Simulation summary

[GGA-PBE] GaAl₃N₄ in Cm, (001)-plane biaxial strain: -1.5%: average electron effective mass = 0.29 m_e
[GGA-PBEsol] Y₂ScAlO₆ in I4/m, 4 GPa: average electron effective mass = 0.79 m_e
[r²SCAN] YPb₂NbO₆ in P4/mmm, in the unit cell of ScPb₂NbO₆ (remark: doubtful): average electron effective mass = 0.48 m_e
[GGA-PBE] Ga₄ScAlN₆ in Cm: average electron effective mass = 0.21 m_e
[GGA-PBE] Hf₃TiO₈ in Cmmm: average electron effective mass = 1.41 m_e
[BLYP] Hf₃ZrO₈ in P4̄m2, (100)-plane biaxial strain: +1.6%: average electron effective mass = 1.05 m_e
[GGA-PBE] SnGeSi₂O₈ in Pm: average electron effective mass = 0.33 m_e
[GGA-PBEsol] CdBe₄Se₅ in I4̄m2: average electron effective mass = 0.34 m_e
[GGA-PBE] Y₃AlO₆ in R3, uniaxial strain ε = -3.6% along [112̄0]: average electron effective mass = 0.57 m_e
[GGA-PBE] Zn₃P₂O₈ in C2/c, uniaxial strain ε = +2.4% along [001]: average electron effective mass = 0.45 m_e
[revPBE] MgTa2O6 in P42/mnm, at 12 GPa: average electron effective mass = 1.32 m_e
[LDA (VWN)] Sc4AlGaN6 in C2/m: average electron effective mass = 0.34 m_e
[GGA-PBEsol] Bi₅Sb₃Te₁₂ in Pm: average electron effective mass = 0.20 m_e
[GGA-PBE] Li₂Ca₂PAs in Pmm2 (remark: doubtful: the gap is so narrow that the bands may be inverted): average electron effective mass = 0.62 m_e
[r²SCAN] HfGeO₄ in P4̄m2, 8 GPa: average electron effective mass = 0.28 m_e
[GGA-PBEsol] KAuS₅ in Ibam, +3.6% shear deformation between [010] and [001] (remark: doubtful: the differences between the cells may be largely numerical noise or rounding): average electron effective mass = 0.85 m_e